Calculated properties

compound; symmetry; system; theory; remark; result; experiment
ordered Cd0.5Hg0.5Se; P3m1; (11-20) facet, 4.4 Å film; PBE+D3(BJ); -; electron affinity χ 3.98 eV; -
antifluorite lithium sulfide; -; (110) facet, 6.1 Å film; GGA-PBEsol; -; surface energy per unit area 0.58 J m-2; -
Nb2O5 (niobium(V) oxide); Pmmn; (100) facet, 9.5 Å film; PET-OMat-S (machine-learned potential); -; surface energy per unit area 0.69 J m-2; -
Mg2TiSiO6; R3; indium-for-titanium substitution, 1 in 4; GGA-PBEsol; -; "cell length a 4.967 Å; lattice constant c 13.55 Å; mean dopant-site bond length (CN = 6) 2.130 Å; relative change in mean atomic volume 1.713 %"; -
ordered SrHf0.5Zr0.5N2; C2/m; -; PET-OMAD-S (machine-learned potential); -; "Hill-averaged shear modulus G_H 117.6 GPa; isotropic Young's modulus in the Voigt–Reuss–Hill (VRH) scheme 282.8 GPa"; -
TaVSn4S2Se10; -; sheet; GGA-PBE; -; "density of electronic states g(E) within roughly 0.4 eV on either side of the Fermi level 0.307 states/eV per atom; E_mix (reference: VSn2SSe5 and TaSn2SSe5 sheets of the same type) -0.651 meV/atom"; -
rock-salt potassium chloride; Fm-3m; (001) facet, 9.4 Å film; PET-OMat-S (machine-learned potential); -; surface energy per unit area 0.12 J m-2; surface energy 0.11 J/m² (single crystal, (001) face, 298 K, in air, cleavage)
Ba3TaTi2O9; P2/m; iron-for-titanium substitution, 1 in 4; GGA-PBEsol; doubtful; energy of substitution 4.54 eV; -
WC-type tungsten mononitride; -; (11-20) facet, 8.6 Å film; SCAN; doubtful: it includes the strain energy of another functional's geometry; surface energy per unit area 1.81 J m-2; -
ordered Cd0.5Mg0.5BrI; Pmm2; tellurium-for-iodine substitution (next to 2 Cd), 1 in 8; PBE+D3(BJ); -; energy of substitution 1.93 eV; -
ordered CdTe0.25S0.75; P-43m; bromine-for-sulfur substitution, 1 in 12; r²SCAN; -; "cell length a 6.101 Å; mean dopant-site bond length (CN = 4) 2.923 Å; relative change in mean atomic volume 2.477 %"; -
SiC; I-4m2; B substituting for Si, under +1% of biaxial strain in the (001) plane, 6.25% B; GGA-PBE; -; "cell length a 3.133 Å; lattice constant c 4.298 Å; mean dopant-site bond length (CN = 4) 1.767 Å; relative change in mean atomic volume -1.346 %"; -
Ta2C; -; (10-10) film, about 8 Å thick, with Nb for the outermost Ta; DFT-LDA; -; density of electronic states g(E) within roughly 0.2 eV on either side of the Fermi level 0.757 states/eV per atom; -
half-Heusler LuNiSb; F-43m; Zr substituting for Lu, 1 in 8; PET-OMat-S (machine-learned potential); -; energy of substitution 0.48 eV; -
Pd2Co3; C2/m; -; GGA-PBE; -; magnetic moment per atom 1.20 μB/atom; -
ordered Sb2Te2.5Se0.5; -; sheet; HSE06@PBE; doubtful; electron affinity χ 3.93 eV; -
ordered In0.5Ga0.5Sb0.5P0.5; I2_12_12_1; -; GGA-PBE; doubtful: it includes the strain energy of another functional's geometry; E_f -0.19 eV/atom; -
Cd3ZnHgSeTe4; C222; -; r²SCAN; -; theoretical band-gap energy 0.74 eV; -
ordered W0.75Mo0.25Ge0.25Si1.75; Pmm2; neutral antisite germanium on the silicon sublattice (site 1 of 5), 24-atom cell; GGA-PBE; -; density of electronic states g(E) within roughly 0.4 eV on either side of the Fermi level 0.142 states/eV per atom; -
NbWSe4; P-6m2; indium-for-tungsten substitution, 1 in 4; DFT-LDA; doubtful; density of electronic states g(E) within roughly 0.4 eV on either side of the Fermi level 0.659 states/eV per atom; -
TiAlO3; R3c; -; GGA-PBEsol; -; "density of electronic states g(E) within roughly 0.4 eV on either side of the Fermi level 0.495 states/eV per atom; electron spin polarization in an energy window around E_F 91.62 %; largest local magnetic moment (spin contribution) 0.679 μB"; -
ordered MgS0.5Se0.5; R3m; antimony-for-magnesium substitution (next to 3 S and 1 Se), 1 in 14; HSE; doubtful; theoretical largest spacing between adjacent energy levels near the Fermi level 1.272 eV; -
AlAs (aluminum arsenide); -; (11-20) film, about 9 Å thick; GGA-PBE; -; WF 5.07 eV; -
NiAs-type nickel(II) sulfide; -; (11-20) facet, 5.1 Å film; DFT-LDA; -; WF 5.20 eV; -
NiCuZn2; Pmmm; palladium-for-nickel substitution, under -2.4% of biaxial strain in the (010) plane ({001} on the underlying tetragonal axes), 1 in 8; r²SCAN; doubtful: it includes the strain energy of another functional's geometry; energy of substitution -0.50 eV; -
Al3PAs2; Cc; (010) facet, 6.0 Å film; SCAN; -; IP 5.56 eV; -
NaBiS2 (sodium bismuth sulfide); Fdd2; -; PBE+D3(BJ); -; mean atomic volume 22.7 A^3/atom; -
ordered GaSe0.5S0.5; P6_3mc; sheet, 4 layers; r2SCAN+D3(BJ); doubtful; IP 6.12 eV; -
ordered TaBr2.5Cl1.5; Cm; neutral lithium at an interstitial site, 30-atom cell, from the pure elements; r2SCAN+D3(BJ); doubtful: it includes the strain energy of another functional's geometry; energy of formation -2.00 eV; -
Sr3ZrTi2O9; P-3; bismuth-for-titanium substitution, 1 in 6; PW91; -; "total magnetization of the cell 0.998 μB; largest local magnetic moment (spin contribution) 0.175 μB"; -
WSSe; R3m; sheet, 3 layers; PBE+D3(BJ); doubtful; IP 3.80 eV; -
SrHfSe6; -; sheet; rVV10; doubtful; WF 5.61 eV; -